DFT results

crystal, space group, case, theory, remark, result
CsCl-type CoGa, -, "Ge(Co), 1 out of 16", DFT (r2SCAN), "doubtful: the cells may be in different spin or electronic states, so their differences needn't come from the stated change", substitution energy 1.81 eV
V5B2C, I4/mcm, -, DFT (PBEsol), -, density of states within about 0.4 eV of the Fermi level 0.496 states/eV per atom; shear modulus (Hill average) 207.3 GPa; Young's modulus (Hill average) 498.3 GPa; elastic constant C11 603.4 GPa; elastic constant C12 95.56 GPa; elastic constant C13 159.8 GPa
(100)-oriented AgCuIn2S4 surface, I-42m, 5.6 Å thick, DFT (r2SCAN), -, ionization energy 6.02 eV
(010)-oriented Mg4La2PtCu surface, Amm2, 10.8 Å thick, hybrid DFT (HSE06), -, work function 3.19 eV
NbIr, P4/mmm, "Ag(Nb), 1 out of 16", DFT (r2SCAN), -, lattice constant a 2.861 Å; lattice constant c 3.861 Å; mean distance from the doped site to its 12 nearest neighbours 2.814 Å; change in volume per atom -0.184 %
Zn5S3Se2, Imm2, -, DFT (r2SCAN), -, volume 20.8 Å³ per atom
HfSn2S4Se2, C2/m, -, BEEF-vdW, doubtful, electron effective mass 0.94 electron masses
Tl5Te2Br, I4/mcm, "neutral V(Tl) (6-fold site), 32-atom host supercell, chemical potentials taken from the elemental phases", MACE-MPA-0 (machine-learned potential), doubtful: a label or description may not fit the structure that was computed, formation energy 0.63 eV
(110)-oriented ZrTiAg surface, P4/nmm, 9.8 Å thick, r2SCAN+D3(BJ)-ATM, -, density of states within about 0.2 eV of the Fermi level 1.189 states/eV per atom
Cs2NbI6, Fm-3m, -, DFT (r2SCAN), -, density of states within about 0.4 eV of the Fermi level 0.800 states/eV per atom
chalcopyrite MgGeSb2, -, -, DFT (PBEsol), -, formation energy -0.03 eV per atom
(100)-oriented Ti5Ge surface, Cmmm, 7.8 Å thick, HISS, -, computed band gap 0.00 eV
CaMg6ZnO8, P4/mmm, "neutral V(O) (next to 2 Ca, 2 Mg and 2 Zn), 32-atom host supercell, chemical potentials taken from the elemental phases", DFT (PBEsol), doubtful: it includes the strain energy of another functional's geometry, formation energy 5.64 eV
Pt3TeSSe4, P3, "neutral Pt(Se) (site 2 of 2), supercell of 27 atoms", r2SCAN+rVV10, -, density of states within about 0.4 eV of the Fermi level 0.226 states/eV per atom
NdCoSi3, I4mm, -, hybrid DFT (HSE06), -, density of states within about 0.2 eV of the Fermi level 0.252 states/eV per atom; spin polarisation near the Fermi level -1.15 %; largest spin moment on one atom 3.012 μB
Ca2Pd3RhGe2P2, C2, -, DFT (r2SCAN), -, density of states within about 0.4 eV of the Fermi level 0.506 states/eV per atom; energy of mixing from CaRh2GeP and CaPd2GeP in the I4mm structure 22.25 meV/atom
InGa2As2Sb, Imm2, -, PET-MAD-S 1.6 (machine-learned potential), -, elastic Debye temperature 263.8 K
La3RhPt2In3, P31m, "neutral In(i), supercell of 27 atoms", AM05, doubtful: a label or description may not fit the structure that was computed, density of states within about 0.4 eV of the Fermi level 0.623 states/eV per atom
ZrNb2Co4Ge4, Immm, -, SG4, -, computed band gap 0.00 eV
U2PN2, P-3m1, "(10-11) surface, 11.6 Å film", optPBE-vdW, -, spin polarisation near the Fermi level 53.69 %; largest spin moment on one atom 1.712 μB
dicobalt germanide, Pnma, -, SevenNet-l3i5 (machine-learned potential), -, formation energy -0.18 eV per atom
V4CoOs3, Im-3m, -, OFR2, -, magnetic moment 0.48 μB per atom
(001)-oriented Au6Sn2Bi surface, C2/c, 3.5 Å thick, DFT (r2SCAN), -, density of states within about 0.2 eV of the Fermi level 0.464 states/eV per atom
Na3CrH6, R-3, "Zn substituting for Cr, 1 in 7", DFT (PBEsol), -, substitution energy 2.06 eV